Computed values

Q: What does r2SCAN give for tetragonal ordered Mg$_{0.5}$Zn$_{0.5}$Sc(110) surface (No. 99) (11.1 Å slab)?
A: The specific surface energy is 1.11 J/m^2.

Task: estimate the WC result for monoclinic LaPbO$_2$Cl(010) surface (No. 11) (8.2 Å slab) (remark: doubtful: it includes the strain energy of another functional's geometry).
Answer: specific surface energy 0.53 J/m^2

Q: What does PBEsol give for hexagonal Ta$_2$Ni$_3$Zn(10$\bar{1}$0) surface (No. 194) (4.2 Å slab)?
A: The specific surface energy is 2.80 J/m^2.

Q: What does r2SCAN give for tetragonal IrPt(001) surface (No. 141) (15.5 Å slab)?
A: The specific surface energy is 2.61 J/m^2.